Simulation summary

crystal & case & method & remark & result \\
\hline
hydrogenated amorphous silicon carbide (SiC:H) with 42% H (modelled as Si40C44H60) & reaction Si-C + H2S → Si-SH + H-C of one molecule with one Si-C bond, at one 1.9 Å bond picked as typical, with the attacked Si bonded to 4 C, and the leaving C to 2 H and 2 Si at angles of 106°, 108° and 109° to the bond & r²SCAN+rVV10 & the glass is a bond-switching model; other bonds change too; the highest of 2 saddles; rough, as the saddle's unstable mode wasn't resolved & zero-point correction to the transition-state energy (relative to the free gas and the empty glass) 0.13 eV \\
a-SiBCN containing 8 at.% H (Si$_{28}$B$_{24}$N$_{54}$C$_{8}$H$_{10}$ cell) & reaction B-C + CH3OH → B-OCH3 + H-C of one molecule with one B-C bond, one typical scissile bond (1.6 Å), attack at B bearing 2 N and 1 C, leaving-group C attached to 2 B and 2 Si at 92°, 118° and 121° to the scissile bond & r²SCAN+rVV10 & the glass is a bond-switching model; this glass's gap and easiest reactions may be those of defects & zero-point correction to the transition-state energy (relative to the free gas and the empty glass) -0.01 eV; zero-point correction to the reaction energy (from the free gas and the empty glass) 0.16 eV \\